Q: What does mBEEF give for AuZn (P-6m2) (cell parameters taken from AuAl) (remark: doubtful)?
A: The ⟨v<sub>F</sub>⟩ is 9.656 10⁵ m/s.